First-principles data

A Fe atom occupying a Sc lattice site (FeSc) in cubic Sc₂O₃ (space group Ia3̄, No. 206) (8a site, CN = 6 (O), d_avg = 2.12 Å) was studied in DFT (r2SCAN), where its local moment on the Fe atom (charge +1, in its PAW sphere) equals 3.45 μB, its local moment on the Fe atom (charge 0, in its PAW sphere) equals 4.13 μB, its local moment on the Fe atom (charge -1, in its PAW sphere) equals 3.64 μB and its local moment on the Fe atom (charge -2, in its PAW sphere) equals 3.30 μB.